Simulation summary

| Formula | Space group | Case | Theory | Remark | Result |
|---|---|---|---|---|---|
| (SH + H)/Ge(100)-(2×1) (one pair per dimer, all SH on one side of the row) | - | N atom (in C6H18HfN3; bonded to 2 C and Hf; one of 3 alike) of the adsorbed product of the step S-H* + Hf(NMe2)4 → S-Hf(NMe2)3* + HNMe2, surface concentration Γ = 0.78 nm⁻² | HSE06 ΔSCF on r²SCAN+rVV10 geometries | not checked against measurements; the product may have lower forms | N 1s binding energy shift relative to N bonded to 2 C and one Hf in gas-phase TDMAH -0.08 eV |
| 4H-SiC | P6_3mc, No. 186 | Cl_{C}–Mg_{Si} center, most stable geometry for each charge state | hybrid DFT (HSE06) | not checked against measurements | lowest principal value of the elastic dipole tensor for q = -1, EF = E_VBM (positive = expansive) 19.5 eV; intermediate principal value of the elastic dipole tensor (positive = expansive) for charge state -1, Fermi level at the VBM 27.7 eV; largest elastic dipole eigenvalue at charge -1, Fermi energy at the valence-band maximum (positive if the lattice expands) 30.4 eV |
| bare wz-ZnO(10-10) | - | recoil ejection of O from the surface, cell 1.34 nm², 0 K, highest O in the slab (3 O-Zn bonds to the surface) recoiling with 7.89 eV at 25° from the outward normal, azimuth random and open, single trajectory | r²SCAN molecular dynamics | - | attractive force drawing O back to the surface after 6.59 fs 2.68 eV/Å; attractive force drawing O back to the surface after 12.87 fs 4.07 eV/Å; attractive force drawing O back to the surface after 20.38 fs 2.96 eV/Å; attractive force drawing O back to the surface after 32.36 fs 1.56 eV/Å; attractive force drawing O back to the surface after 46.27 fs 0.92 eV/Å; attractive force drawing O back to the surface after 64.04 fs 0.35 eV/Å |
| amorphous oxide of In and Zn in the atomic ratio 1:1 | - | O atom (neighbours In at 2.07 Å (which has 5 O), In at 2.21 Å (6 O), In at 2.26 Å (6 O), In at 2.51 Å (5 O); 2.67 Å from the defect) at an O vacancy (charge 0; the missing O was bonded to 4 In; nearest metals In at 1.4 Å, In at 2.0 Å, In at 2.4 Å, In at 2.5 Å and Zn at 3.3 Å), 1 eV broadening, energies calibrated against the measured ZnO peak | LAK with a full core hole on r²SCAN geometries | such values missed their lab check; a learned potential made the glass | X-ray absorption onset E_onset at the O K edge (0.25 Mb criterion) 530.75 eV; absorption-weighted mean photon energy ⟨E⟩ at the O K edge from 528 to 548 eV 538.19 eV; O K-edge XAS peak position (1st of 4 peaks) 532.9 eV; O K-edge photoabsorption peak location (no. 2 of 4) 536.3 eV; energy position of peak 3 of 4 in the O K-edge absorption spectrum 538.0 eV; O K-edge XAS peak position (4th of 4 peaks) 544.7 eV |
| single adsorbed silver atom on (111)-oriented platinum strained 1.5% in biaxial tension | - | - | DFT (PBEsol) | not checked against measurements | lowest hopping diffusion barrier 0.143 eV |
| gaseous As(NEt2)2(OH) | - | name: bis(diethylamino)(hydroxy)arsine | binary-encounter-Bethe (BEB) theory on Hartree-Fock orbitals with an ωB97M-V threshold | not checked against measurements | electron energy at which the ionization cross section peaks 77 eV |
| rearranged form of bare monoclinic HfO2(001), then modified (O replaced by 2 F: 0.9 per nm²) | - | recoil ejection of F from the surface, kick along the outward normal to the F atom, which has 2 F-Hf bonds to the surface and is outermost, 1.06 nm² cell at 0 K, one trajectory after a recoil of 8.717 eV | r²SCAN molecular dynamics | the fragment may still share charge with the slab where its flight was stopped | height of the F atom above its initial position at 55.91 fs 3.52 Å |
| anatase TiO2(001) bearing 4.7 terminal OH per nm² | - | band of the bend of OH bonded to Ti (mixed with the torsion of OH bonded to Ti; the highest in wavenumber of 4 such; 2 modes per cell), cell area 1.3 nm² | r²SCAN+rVV10 | not checked against measurements; the real surface's full reconstruction is left out | IIR per cell (E ⊥ surface) 99 km/mol |
| reaction Co(tmeda)Cl2* → Co(CH3N(CH2)CH2CH2N(CH3)CH3)Cl2* + H* on Co/Si-terminated CoSi(100) precovered with 6.4 Cl per nm² | - | 1.56 nm² cell, tmeda: tetramethylethylenediamine | harmonic transition-state theory on optB88-vdW//rev-vdW-DF2 | the same calculation in rev-vdW-DF2 missed its lab check on clean surfaces' barriers; the barrier may be too low, as DFT didn't follow the whole path; may be too fast, as any rise to the separated fragments isn't counted | lg(k_fwd/s⁻¹) at 200 °C 0.3; lg(k_fwd/s⁻¹) at 300 °C 2.7; lg(k_fwd/s⁻¹) at 400 °C 4.3 |
| elementary step Ni(CO)4* → Ni(CO)3* + CO* on NiSi(111) (Ni/Si termination) precovered with 3.5 CH3 per nm² | - | surface cell area 1.16 nm² | RPBE//rev-vdW-DF2 | the layer rearranges into a higher form than its reference, and a lower one may exist; the reactant is unbound in this method, so this means little | Ea from the adsorbed reactant 1.33 eV |
| α-quartz SiO2 | P3_221, No. 154 | V_{O}–V_{Si} center, most stable geometry for each charge state | DFT (r2SCAN) | depends on the cell's size; not checked against measurements | trace of the relaxation volume tensor for q = -1, EF at the VBM -11.7 Å^3; defect relaxation volume in charge state -1 at EF = E_CBM -26.6 Å^3 |
| SiO2 on Si0.75Ge0.25(001) biaxially strained to the Si lattice constant | - | Si atom (bonded to 4 Si at 2.34 to 2.62 Å; 2.1 Å from the defect's centre; 3.4 Å into the Si0.75Ge0.25 from the interface) at a Ge vacancy (charge -1; spin moment 1 μB; 2.1 Å into the Si0.75Ge0.25 from the interface) in a stack | PBEsol ΔSCF on HSE06 geometries | atoms' shifts narrowly missed their lab check; one small model of the interface; the alloy is an ordered stand-in; the mean of any spin-split line; the frozen core made Si's shifts 12% too large in test molecules | Si 2p binding energy shift with respect to the same atom without the defect -0.77 eV |
| amorphous oxide of Ga and Zn in the atomic ratio 1:2 | - | O atom (bonded to 2 Ga and 1 Zn; 2.67 Å from the defect) at interstitial H (charge -1; as a hydroxyl; nearest metals Ga at 2.4 Å, Ga at 2.6 Å, Zn at 2.6 Å, Zn at 2.8 Å and Zn at 3.0 Å) | DFT (r2SCAN) | such values missed their lab check; a learned potential made the glass; metals trap two of the electrons, and in HSE06 such forms are almost never as stable as charge +1; the sign means little, as η is near 1 | ¹⁷O quadrupolar coupling constant C_Q 4.94 MHz; EFG asymmetry parameter η 0.99 |
| bare ruthenium (0001) substrate | - | band of the skeletal bend at W bonded to five F and three Ru (mixed with the Ru-F stretch of F bonded to Ru and W; the higher in wavenumber of 2 such; one mode per cell) at the reacting site before the step WF5* → WF4* + F* (earlier: WF6 dissociates at its bond to F), cell area 1.0 nm² | r²SCAN+rVV10 | not checked against measurements | IIR per cell (E ⊥ surface) 0.0 km/mol |
| amorphous phase of In-Ga-Zn-O with 1:3:2 cation stoichiometry | - | O atom (bonded to 1 In, 1 Ga and 2 Zn; 3.02 Å from the defect) at interstitial H (charge -1; as a hydroxyl; nearest metals Ga at 2.4 Å, Ga at 2.7 Å, Ga at 2.7 Å, In at 2.7 Å and In at 2.8 Å) | DFT (r2SCAN) | not checked against measurements; a learned potential made the glass; metals trap two of the electrons, and in HSE06 such forms are almost never as stable as charge +1; without the cell's charged background, about 0.2 eV higher per unit of positive charge; with the core hole its sign may differ | O 1s binding energy shift in the initial-state approximation, relative to the O mean in the pristine film 0.54 eV; initial-state chemical shift of the O 1s XPS binding energy from the same atom's defect-free value -0.06 eV |
| tetragonal Al3Ti | I4/mmm, No. 139 | disorder due to antisite defects, D0₂₂ structure, antisite disorder with LRO S = 0.50 (1 ordered, 0 random), initial magnetic moments parallel | r²SCAN on PBEsol geometries | a cell changed shape, which a film might not allow; this functional tends to overestimate metals' moments; relaxed without spin | mean absolute local magnetic moment 0.01 μB; highest absolute value of the atom-resolved magnetic moments mi 0.37 μB |
| GaN | P6_3mc, No. 186 | ordered alloy with Sc substituting for 1 of 8 Ga atoms, hexagonal wurtzite, P3m1-symmetric Ga7ScN8 cell with no net charge, stretched along [0001], free of lateral and shear stress | RPBE | - | true tensile stress at 1% strain 2.56 GPa; true tensile stress at 2.5% strain 6.34 GPa; true tensile stress at 5% strain 12.4 GPa; true tensile stress at 7.5% strain 17.7 GPa; true tensile stress at 10% strain 21.6 GPa; true tensile stress at 12.5% strain 23.1 GPa |
| *Mo(NH2)(CO)4 → *Mo(NH2)(CO)3 + *CO on β-Mo2N(001) (Mo/N-terminated) | - | - | optB88-vdW//rev-vdW-DF2 | this method puts whole depositions too far uphill; a ligand is bound by another atom than usual | ΔEr (each adsorbed species calculated separately) 0.11 eV |
| isolated Pt adatom at a close-packed step edge of Ag(100) | - | - | transition-state theory on r²SCAN+rVV10 | this method missed its lab check on barriers; the adatom is metastable, as it's lower once it enters or rearranges the surface; the prefactor is assumed, and may be tenfold off | exchange-mediated step-descent rate per path, 25 °C 3e+06 s⁻¹; exchange-mediated step-descent rate per path, 100 °C 4.6e+07 s⁻¹; exchange-mediated step-descent rate per path, 250 °C 1e+09 s⁻¹; exchange-mediated step-descent rate per path, 400 °C 5.8e+09 s⁻¹ |
| amorphous oxide of In and Zn in the atomic ratio 1:3 | - | O atom (neighbours Zn at 1.94 Å (which has 4 O), Zn at 2.00 Å (3 O), Zn at 2.00 Å (4 O), Zn at 2.13 Å (4 O); 2.59 Å from the defect) at an O vacancy (charge 0; the missing O was bonded to 4 Zn; nearest metals Zn at 1.6 Å, Zn at 1.8 Å, Zn at 1.9 Å, Zn at 2.1 Å and Zn at 3.5 Å), 1 eV broadening, energies calibrated against the measured ZnO peak | r²SCAN with half a core hole | such values missed their lab check; a learned potential made the glass | X-ray absorption onset E_onset at the O K edge (0.25 Mb criterion) 531.27 eV; absorption-weighted mean photon energy ⟨E⟩ at the O K edge from 528 to 548 eV 538.63 eV; O K-edge XAS peak position (1st of 4 peaks) 535.0 eV; O K-edge photoabsorption peak location (no. 2 of 4) 537.8 eV; energy position of peak 3 of 4 in the O K-edge absorption spectrum 542.1 eV; O K-edge XAS peak position (4th of 4 peaks) 546.8 eV |
| hexagonal MoP | P-6m2, No. 187 | WC-type, uniaxial tension along [0001], other stress components relaxed | DFT (r2SCAN) | - | true tensile stress at 15% strain 36.8 GPa |
| aqueous reaction of water with the ZrO2 model cluster Zr(OH)3-OZr(OH)3 that breaks the Zr–O bond | - | in water alone, 1 additional explicit solvent water, hydrolytic cleavage | LC-ωPBE-D3(BJ)/SMD//B3LYP-D4 | this method missed its lab check; the metal has fewer neighbors than in many solids, so may react far more easily than its film; the metal may hold too few waters; ωB97M-V's barriers on metals are below measured ones; forms with a further bridge, which can be much lower, were left out | overall free-energy barrier ΔG‡ (25 °C, largest climb from the reactants or any earlier minimum) 48.6 kJ/mol; log10 of the per-bond transition state theory rate in s⁻¹ at 25 °C in pure H2O 4.3 |
| adsorbed CHCHCHCHC on θ-CuAl2(101) with mixed Al/Cu termination | - | - | r²SCAN+rVV10//rev-vdW-DF2 | the same calculation in rev-vdW-DF2 missed its lab check | ΔE_form (ref. CH4(g) and H2(g)) 7.06 eV |
| Ru at the coincidence heterointerface of Ir(111) on Si-terminated 3C-SiC(111) | - | one solute atom per 0.77 nm², with SiC strained 1.9% and 1.9% to fit a 4:3 surface-cell match at 30° rotation | DFT (PBEsol) | the same calculation in r2SCAN missed its lab check; an idealized interface, with no sites tried inside the SiC; the conductor would break within itself first | Δ(2γ_int) per solute atom in the Rice-Wang model, solute on the Ir fracture surface (negative = embrittling) -0.08 eV |
| MgF2(110) facet | - | ligand transfer F* + AlCl2(CH3) → Cl* + AlFCl(CH3), which hands Cl to a top Mg atom (originally bonded to 5 F), 1.58 nm² surface cell | ωB97M-V//r²SCAN+rVV10 | not checked against measurements | E_ads before reaction (negative = bound) -2.30 eV |
| tetragonal SrTiO3 | I4/mcm, No. 140 | Rh_{Ti}, charge 0, spin 1/2, about C1 symmetry, nucleus: O with 2 Ti at 1.93 to 1.98 Å and 2 Sr at 2.64 to 2.68 Å, 4.26 Å from the atom with the most spin | DD-PBE0 on HSE06 geometries | some of the distortion may be the host's own | isotropic ¹⁷O HFCC -1.14 MHz; electron–nuclear dipolar coupling constant T for ¹⁷O (A∥ = A_iso + 2T) -1.29 MHz; ¹⁷O quadrupole coupling constant -1.15 MHz; net spin within the atom's Voronoi cell 0.007 electrons |
| a regular Hf-O bond near the interface of monoclinic HfO2(001) on amorphous SiO2 | - | 0.3 Å into the monoclinic HfO2 from interface 1, total charge 0, reaction: Hf-O + H2S → Hf-SH + H-O | r²SCAN+rVV10 | one path at one site in one model; not checked against measurements | ETS − EIS 0.68 eV; activation energy of the reverse reaction 0.46 eV; energy of the final state relative to the initial state 0.23 eV |
| amorphous oxide of In and Ga in the atomic ratio 1:5 | - | Ga atom (bonded to 4 O; 2.53 Å from the defect) at interstitial H (charge -1; as a hydroxyl; nearest metals Ga at 2.3 Å, Ga at 2.5 Å, Ga at 2.6 Å, Ga at 2.7 Å and Ga at 2.7 Å) | HSE06 on r²SCAN geometries | such values missed their lab check; a learned potential made the glass; metals trap two of the electrons, and in HSE06 such forms are almost never as stable as charge +1; includes a lasting rearrangement of the glass | ⁷¹Ga QCC (C_Q) -16.0 MHz |
| near-interface Ga dangling bond (three N neighbours) with an extra H, Si3N4 on polar-face GaN | - | 0.6 Å from the Si3N4/Ga-face GaN(0001) interface (interface 1), on the GaN side | hybrid DFT (HSE06) | one site in one model; shallow levels aren't counted; a lower structure may be missing; the passivant doesn't stay bonded at the defect; a form with H as a separate proton is probably lower; the defect moves or rebonds away from this site | lowest-energy charge state with the Fermi level at the GaN valence band edge 0.00 e; lowest-energy charge state with the Fermi level at the GaN CBM -2 e |
| interfacial diffusion of Co along the Ti-terminated Ir(111)–TiN(111) coincidence boundary | - | 16:13 coincidence cell, rotation angle 13.9°, TiN strained by 0.8% and 0.8% | DFT (r2SCAN) | this method missed its lab check; an idealized interface | segregation energy from the Ir lattice interior, most stable bulk site as reference (negative = stable segregation) -0.10 eV |
| β-Si3N4 | - | C_{Si}, total magnetic moment 0 μB for q = -2 and 1 μB for q = -3 | HISS | one charge is never the lowest (negative U); one vibration describes it poorly; from an extrapolated curve; such values missed their lab check | Huang–Rhys S of the final charge state -3 after a vertical transition at the geometry of charge state -2 58 |
| bare Ta(110) slab | - | C atom (in C8H13Pt; bonded to H and 2 C, and to 3 Ta of the surface) of reacted Pt(MeCp)Me3 (split into C8H13Pt (on Ta) and CH3 (on Ta)), surface concentration Γ = 0.81 nm⁻² | RPBE ΔSCF on r²SCAN+rVV10 geometries | its lab check passed, but had no case like this; other products may be lower | C 1s core-level binding energy (CLBE, Fermi-level reference, aligned to one measured peak) 284.24 eV |